Computed values

compound & symmetry & theory & shear modulus μ [GPa] & elastic modulus [GPa] & lateral contraction ratio ν & crystal density [g/cm3] & bulk modulus (K) [GPa] & universal elastic anisotropy index & expt. \\
\hline
SiAs & Cmc21 & r²SCAN+rVV10 & 22.5 & 55.2 & 0.22 & 3.72 & 24.1 & 4.1 & SiAs (C2/m): density = 3.76 g/cm³ \\